DFT results

r2SCAN ΔSCF on r2SCAN+rVV10 geometries run on hydroxylated (0001) surface of hexagonal La2O3 with 10.0 OH groups per nm², Zr atom (in C6H16N2Zr; bonded to 2 N, and to 3 O of the surface) of the adsorbed product of the step O-H* + O-Zr(NEtMe)3* → (O)2Zr(NEtMe)2* + HNEtMe (earlier: Zr(NEtMe)4 binds at O-H and loses NEtMe as HNEtMe), coverage 0.83 × 10¹⁴ cm⁻² (remark: not checked against measurements; one of several forms of this termination; the surface is metastable, as it has a lower form; the product may have lower forms; less sure for a transition metal in a compound) finished: initial-state part of the Zr 3d5/2 shift (relative to Zr bonded to 4 N in gaseous Zr(NEtMe)4) = -0.88 eV
r2SCAN ΔSCF on r2SCAN+rVV10 geometries run on clean Ge(100)-p(2×2) with buckled dimers, Zr atom (bonded to 4 Cl, and to Ge of the surface) of intact adsorbed ZrCl4, coverage 0.78 × 10¹⁴ cm⁻² (remark: not checked against measurements; less sure for a transition metal in a compound) finished: Zr 3d5/2 CLS in the initial-state approximation, relative to Zr bonded to 4 Cl in an isolated ZrCl4 molecule = -0.57 eV